First-principles data

[r2SCAN] Cr3Si-type Mo3Pt: enthalpy of formation = -0.1 eV atom⁻¹
[r2SCAN] Sc2Ir5GaB2 in No. 127: average volume per atom = 13 Å^3/atom
[r2SCAN] Sr4Ir6O19 in No. 197, neutral vacant oxygen site: change in net magnetic moment per vacancy = 2.91 μ_B
[r2SCAN] KBaAu2Sb2 in P-3m1: bulk modulus = 38 GPa
[r2SCAN+rVV10] Hg11Tl in P6/mmm: mass per unit volume = 13.30 g/cc, energy relative to competing phases = 15 meV per atom, cohesive energy = 0.88 eV atom⁻¹, electronic density of states at the Fermi level N(EF) = 0.25 per eV per atom
[r2SCAN] Zr3TaC2N2 in R-3m: total magnetic moment per atom = 0.0 Bohr magnetons per atom
[r2SCAN+rVV10] KLiTe2 in Pnma: bulk modulus = 20 GPa
[HSE06] ZnScGaO4 in No. 160: calculated electronic band gap = 4.2 eV
[r2SCAN0] Hf7TiO16 in No. 225: total magnetic moment per atom = 0.0 Bohr magnetons per atom
[HSE06 with spin-orbit coupling] Pb2O3 in No. 14: Eg,dir − Eg (HSE06+SOC) = 0.17 eV, decrease in the HSE06 bandgap on including SOC = 0.02 eV
[the study of doping limits (r2SCAN, against HSE06's band edges)] α-LiFeO2-type LiInO2: n-type doping limit below the CBM = -0.03 eV, p-type doping limit above the VBM = 1.29 eV, lower of the two doping limits, each measured into the gap from its band edge = -0.03 eV
[r2SCAN] Rb3Sn4 in Immm, (001) surface: γ_surf = 0.1 J/m2
[r2SCAN+rVV10] Cs2ZnBr4 in No. 62, (011) face: γ_surf = 0.2 J/m2
[r2SCAN] Ni2NbIn in Fm-3m: mass per unit volume = 9.33 g/cc, energy relative to competing phases = 51 meV per atom, cohesive energy = 4.74 eV atom⁻¹, electronic density of states at the Fermi level N(EF) = 0.54 per eV per atom
[r2SCAN] FeRu in No. 221, (221) face: γ_surf = 2.8 J/m2
[r2SCAN] Na3Au2Sn in No. 42, (131) face: γ_surf = 0.4 J/m2